Simulation summary

- Cs3RbN6I2 (P4): DFT-PBEsol static dielectric constant 7
- Ba3SSe2 (Immm): DFT (r2SCAN) static dielectric constant 13